RbAlF4 [P4/mbm] by r2SCAN → hole self-trapping energy 1.69 eV, depth of the self-trapped hole's level 4.49 eV
Si: silicon with 3 As added and 2 Si removed, in charge state +2, structure 1c9b72 by PBEsol → energy from the start -0.83 eV
CrVO4-type indium phosphate by NEVPT2 → energy of Cr³⁺'s ⁴T2 band 1.66 eV, energy of Cr³⁺'s ⁴T1(F) band 2.71 eV
4H-SiC grown at T = 1550 °C with anion share 1 and doped with Al to 10^17.8 cm^-3 by r2SCAN (remark: an upper limit) → log10 of the compensating charge per cm³ 12